First-principles data

tetragonal Li₃Ho₅S₈ (I4/mmm) / DFT (r2SCAN) / formation energy -2.17 eV per atom
high-pressure Ama2 lithium tetrahydridoborate / hybrid DFT (HSE06) / calculated band gap 6.75 eV
tetragonal Nb₃Al₂ (I4/mmm) / DFT (r2SCAN) / volume 17.1 Å³ per atom
trigonal Y₃Zr₂N₄ (P-3m1), (01-14)-oriented surface / DFT (r2SCAN) / surface energy 1.27 J/m²
tetragonal Mn₄Co₅Ga (P4/mmm), (001)-oriented surface / DFT (r2SCAN) / surface energy 2.01 J/m²
orthorhombic Mg₃MoN₄ (Pmn2₁) / DFT (r2SCAN) / volume 12.8 Å³ per atom
triclinic Li₄ScF₇ (P-1) / diffusion Monte Carlo on cohesion (with LDA's fixed nodes) / cohesive energy by diffusion Monte Carlo 4.859 eV per atom
monoclinic Pr₂C₂Te (C2/c) / DFT (r2SCAN) / bulk modulus 68 GPa